Computed values

Compound  Symmetry  System  Method  Remark  Formation energy from the elements [eV atom⁻¹]  experimental value
GaAl3P2Bi2  R3m  -  r2SCAN+SOC  -  -0.2  -
Cs2NaLiZn2Se4  C222  -  vdW-DF2  -  -1.1  -
Co2Si3  P-3m1  -  RPA@r2SCAN  -  -0.3  -
TaNb2Si6  C222  -  HSE06  doubtful: it includes the strain energy of another functional's geometry  -0.6  -
RuNiSi2  Cm  -  PBEsol  -  -0.6  -
CaLi2SiSTe3  Cm  -  mBEEF  doubtful: it relaxed to a cell whose proportions differ from the given one's by over 8%  -1.1  -
TiTaMoIr  F-43m  -  r2SCAN  -  -0.6  -
SnPtO4  Cmmm  -  HSE06  doubtful: it includes the strain energy of another functional's geometry  -1.1  -
TiAuAl2  P4/mmm  -  r2SCAN  -  -0.5  -
In4Al2As3Sb3  P3m1  -  r2SCAN+SOC  -  -0.3  -
Ca2Zn3  Immm  -  LDA  -  -0.3  -
Ti2ZnAl  I4/mmm  -  MACE-MPA-0 (machine-learned potential)  -  -0.3  -
ordered Zr0.5Ti0.5Si  Pmc2_1  -  HSE06  -  -0.9  -
SrMgGe  Pnma  -  PBEsol  -  -0.6  -
AsP3  P-3m1  -  rVV10  -  0.0  -
cubic BaF2  Fm-3m  started as C2/m  HSE06  doubtful: it includes the strain energy of another functional's geometry  -4.0  formation enthalpy -1209 kJ/mol (298 K)
KLaTe2  R3m  -  r2SCAN  -  -1.7  -
MgSn2  R32  -  r2SCAN+rVV10  doubtful: it includes the strain energy of another functional's geometry  0.0  -
Cd2HgZn3S6  P3m1  -  vdW-DF-C09  -  -0.8  -
ScLiSSe  R3m  -  SevenNet-l3i5 (machine-learned potential)  -  -1.7  -
BeCd2Hg3Te6  P3m1  -  PBEsol  -  -0.2  -
SrInS2Cl  C2/m  -  SCAN+rVV10  doubtful: it includes the strain energy of another functional's geometry  -1.6  -
Sc2MnAuC  P4/mmm  -  optPBE-vdW  not the ground state  -0.6  -
Pb2Zn2S3Te  P3m1  -  PBEsol  -  -0.4  -